Calculated properties

We ran MACE-MPA-0 (machine-learned potential) on hexagonal Ca₃MnGa₃Ge₂ (P6̄2m, No. 189) and found that its formation energy is -0.42 eV/atom.
When tetragonal CaRhNiSi₂ (I4̄m2, No. 119) is calculated with r2SCAN+rVV10, the formation energy is -0.82 eV/atom.
When monoclinic CdAl₄SbP₃Se (Pm, No. 6) is calculated with WC (remark: doubtful: it includes the strain energy of another functional's geometry), the formation energy is -0.46 eV/atom.
We ran DFT (PBEsol) on monoclinic Cs₄BiSbO₅ (Cm, No. 8) and found that its formation energy is -1.48 eV/atom.
When Cs4Na4Tl4BiSb3 (R3m) is calculated with PBEsol+D3(BJ) (remark: doubtful: it includes the strain energy of another functional's geometry), the formation energy is -0.32 eV/atom.
When a freestanding sheet of trigonal YSiTe₃ (P3̄1m, No. 162) (1L) is calculated with r2SCAN+rVV10 (remark: doubtful: it includes the strain energy of another functional's geometry), the formation energy is -0.84 eV/atom.
We ran PET-OMat-S (machine-learned potential) on CaP (P-62m) and found that its formation energy is -1.11 eV/atom.
When monoclinic Fe₄Pt₂Pd₅Ni₅ (Cm, No. 8) is calculated with OFR2 (remark: doubtful: it includes the strain energy of another functional's geometry), the formation energy is -0.10 eV/atom.